Simulation summary

Crystal & Space group & System & Theory & Remark & Result \\
\hline
RuAl (ruthenium aluminide) & Pm$\bar{3}$m, No. 221 & Ru substituting for Al at the (110) antiphase boundary, 1/2[1$\bar{1}$1] translation, with the structure then moved off ideal parallel to the fault plane & RPBE on r²SCAN geometries & not checked against measurements & E$_{seg}$ at the site nearest the fault plane, negative for binding -0.398 eV \\
SiBr$_2$Cl(a) → SiBrCl(a) + Br(a) on the Si-terminated (110) face of Mo$_3$Si & - & - & harmonic transition-state theory on optB88-vdW//rev-vdW-DF2 & the same calculation in rev-vdW-DF2 missed its lab check on barriers & lg(k$_{fwd}$/s⁻¹) at 200 °C 10.4; lg(k$_{fwd}$/s⁻¹) at 300 °C 10.8; lg(k$_{fwd}$/s⁻¹) at 400 °C 11.1; log10 of the backward rate constant in site⁻¹ s⁻¹ at 300 °C and unit coverages 11.2 \\